TiPd4Cu (C2/m, no. 12) was studied in r²SCAN, where its reflectance at a wavelength of 450 nm equals 65 %, its reflectance at a wavelength of 550 nm equals 61 %, its reflectance at a wavelength of 633 nm equals 60 % and its reflectance at a wavelength of 650 nm equals 60 %.

La3Ir3Zn2 (Cmcm, no. 63) was studied in r²SCAN, where its reflectance at a wavelength of 450 nm equals 54 %, its reflectance at a wavelength of 550 nm equals 55 %, its reflectance at a wavelength of 633 nm equals 55 % and its reflectance at a wavelength of 650 nm equals 54 %.

Er6Zn23 (Fm-3m, no. 225) was studied in r²SCAN, where its reflectance at a wavelength of 450 nm equals 59 %, its reflectance at a wavelength of 550 nm equals 60 %, its reflectance at a wavelength of 633 nm equals 61 % and its reflectance at a wavelength of 650 nm equals 61 %.

Within r²SCAN, Sc3Pt4Ge4 (Immm) is found to have a reflectance at a wavelength of 450 nm of 45 %, a reflectance at a wavelength of 550 nm of 49 %, a reflectance at a wavelength of 633 nm of 51 % and a reflectance at a wavelength of 650 nm of 51 %.

Within r²SCAN, TaRh4Zn3 (P4/mmm) is found to have a reflectance at a wavelength of 450 nm of 53 %, a reflectance at a wavelength of 550 nm of 54 %, a reflectance at a wavelength of 633 nm of 51 % and a reflectance at a wavelength of 650 nm of 51 %.

Within r²SCAN, MgZrPdAg (F-43m, no. 216) is found to have a reflectance at a wavelength of 450 nm of 40 %, a reflectance at a wavelength of 550 nm of 47 %, a reflectance at a wavelength of 633 nm of 48 % and a reflectance at a wavelength of 650 nm of 49 %.

Within r²SCAN, Ba3Cu2In9 (Immm) is found to have a reflectance at a wavelength of 450 nm of 60 %, a reflectance at a wavelength of 550 nm of 62 %, a reflectance at a wavelength of 633 nm of 61 % and a reflectance at a wavelength of 650 nm of 61 %.

Ir2Ga (Cmc21, no. 36) was studied in r²SCAN, where its reflectance at a wavelength of 450 nm equals 57 %, its reflectance at a wavelength of 550 nm equals 61 %, its reflectance at a wavelength of 633 nm equals 62 % and its reflectance at a wavelength of 650 nm equals 61 %.

TiMnGa (P63/mmc) was studied in r²SCAN, where its reflectance at a wavelength of 450 nm equals 44 %, its reflectance at a wavelength of 550 nm equals 53 %, its reflectance at a wavelength of 633 nm equals 56 % and its reflectance at a wavelength of 650 nm equals 56 %.

Within r²SCAN, NiPd2Ge4 (R-3m, no. 166) is found to have a reflectance at a wavelength of 450 nm of 58 %, a reflectance at a wavelength of 550 nm of 57 %, a reflectance at a wavelength of 633 nm of 59 % and a reflectance at a wavelength of 650 nm of 59 %.

MgZnGe (P4/nmm) was studied in r²SCAN, where its reflectance at a wavelength of 450 nm equals 66 %, its reflectance at a wavelength of 550 nm equals 55 %, its reflectance at a wavelength of 633 nm equals 48 % and its reflectance at a wavelength of 650 nm equals 46 %.

Within r²SCAN, BaMo3Se3 (P63/m, no. 176) is found to have a reflectance at a wavelength of 450 nm of 38 %, a reflectance at a wavelength of 550 nm of 38 %, a reflectance at a wavelength of 633 nm of 35 % and a reflectance at a wavelength of 650 nm of 34 %.